## WMo3N4 in P-3m1
GGA-PBE results
unit cell dimension a: 2.854 Å
unit-cell parameter c: 11.45 Å